{"compound": "a-Al₂O₃ (7.2 OH/nm²)", "system": "surface Al atom (bonded to 5 O; 1.9 Å below the adsorbate-free surface's top heavy atom) beside intact adsorbed AlMe2(OiPr), coverage 0.90 per nm²", "method": "r2SCAN ΔSCF on r2SCAN+rVV10 geometries", "remark": "its lab check passed, but had no case like this; one small patch, and a learned potential made the glass; the surface is metastable, as it has a lower form; a bond of the surface opens", "ΔE_B(Al 2p3/2) relative to the substrate line [eV]": 0.65, "initial-state component of the Al 2p3/2 binding energy shift with respect to the substrate line [eV]": 0.37, "ΔBE_final(Al 2p3/2) vs. substrate peak [eV]": 0.28}
{"compound": "Si(100)-(2×1), with one Cl on each dimer atom", "system": "Al atom (in C4H10AlO; bonded to O and C, and to Cl of the surface) of reacted AlMe2(OiPr) (split into C4H10AlClO (with Cl from the slab, with no bond to the surface) and CH3 (on Si)), coverage 0.85 per nm²", "method": "HSE06 ΔSCF on r2SCAN+rVV10 geometries", "remark": "not checked against measurements; other products may be lower", "Al 2p3/2 core-level binding energy shift ΔE_B referenced to Al bonded to O and 2 C in the free Al(CH3)2(OiPr) molecule [eV]": 0.17}